Simulation summary

- rhombohedral RbTbSe₂ (0001)/hexagonal BN (0001) heterojunction: r2SCAN+rVV10 with HSE06 band edges (remark: 4f levels left out) valence offset (film less substrate) 4.38 eV, conduction offset (film less substrate) 1.40 eV
- cubic Gd₂O₃ (110)/rhombohedral RbIO₃ (112̄0) heterojunction: r2SCAN+rVV10 with HSE06 band edges (remark: 4f levels left out) valence offset (film less substrate) -0.17 eV, conduction offset (film less substrate) 1.63 eV
- cubic RuGe (100)/monoclinic HgCdO₂ (111̄) heterojunction: r2SCAN+rVV10 with HSE06 band edges valence offset (film less substrate) 1.47 eV, conduction offset (film less substrate) 0.17 eV
- cubic La₂Hf₂O₇ (110)/tetragonal ZnGeP₂ (110) heterojunction: r2SCAN+rVV10 with HSE06 band edges valence offset (film less substrate) -2.77 eV, conduction offset (film less substrate) 1.27 eV
- cubic Ho₂O₃ (110)/cubic SrF₂ (110) heterojunction: r2SCAN+rVV10 with HSE06 band edges (remark: 4f levels left out) valence offset (film less substrate) 3.15 eV, conduction offset (film less substrate) -0.38 eV
- zinc-blende ZnTe (100)/trigonal SrMg₂As₂ (101̄1) heterojunction: r2SCAN+rVV10 with HSE06 band edges valence offset (film less substrate) 0.06 eV, conduction offset (film less substrate) 0.24 eV
- R-3 La4Ti3O12(10-14) on Amm2 BaTiO3(100): r2SCAN+rVV10 with HSE06 band edges valence offset (film less substrate) 0.04 eV, conduction offset (film less substrate) 1.02 eV
- hexagonal AcCl₃ (112̄0)/tetragonal CdZnTe₂ (100) [zincblende (110)] heterojunction: r2SCAN+rVV10 with HSE06 band edges valence offset (film less substrate) -3.33 eV, conduction offset (film less substrate) 1.42 eV
- PuBr3-type DyCl₃ (001)/orthorhombic BaTiO₃ (100) heterojunction: r2SCAN+rVV10 with HSE06 band edges (remark: 4f levels left out) valence offset (film less substrate) -1.57 eV, conduction offset (film less substrate) -0.30 eV
- orthorhombic BaSi₂O₅ (100)/tetragonal Ag₂BaGeS₄ (100) heterojunction: r2SCAN+rVV10 with HSE06 band edges valence offset (film less substrate) -0.90 eV, conduction offset (film less substrate) 4.16 eV
- monoclinic HfS₃ (001)/cubic K₂SnCl₆ (110) heterojunction: r2SCAN+rVV10 with HSE06 band edges valence offset (film less substrate) 1.81 eV, conduction offset (film less substrate) 0.06 eV
- hexagonal AlN (112̄0)/vacancy-ordered double perovskite Cs₂ZrCl₆ (100) heterojunction: r2SCAN+rVV10 with HSE06 band edges valence offset (film less substrate) 1.32 eV, conduction offset (film less substrate) 2.04 eV